DFT results

## CH2CCH2 adsorbed on Al/Cu-terminated η2-CuAl(001) (axes b < c < a)
rev-vdW-DF2 results
smallest bond length between C of the adsorbate and Al of the surface: 2.04 Å
intramolecular C–H bond length of the adsorbed species: 1.10 Å
carbon–carbon bond length in the adsorbate: 1.42 Å